DFT results

When a Li(Al) center in wurtzite aluminium nitride (charge -1, spin 1/2, about C3v symmetry, nucleus: Al with 4 N at 1.82 to 1.92 Å, 3.77 Å from the atom with the most spin, mean of 6 alike) is calculated with r2SCAN on HSE06 geometries, the ²⁷Al C_Q is -6.66 MHz and the atomic spin population (Voronoi partitioning) is -0.001 electrons.